[r2SCAN] Ga2In2AsSb3 (space group Pm): minimum distance from In to its nearest neighbors = 2.642 Å, distance from In to its farthest first-shell neighbor = 2.855 Å
[r2SCAN] B6PN5 (space group P31m): V/N = 6.8 A^3/atom
[PET-OMAD-S (machine-learned potential)] wurtzite indium mononitride (space group P6_3mc): frequency of the lowest Γ-point optical mode (negative values denote imaginary frequencies) = 78.02 1/cm
[r2SCAN] Ni2Pt3MnPd2 (space group Cmmm) (remark: doubtful: it includes the strain energy of another functional's geometry): enthalpy of formation = -0.19 eV per atom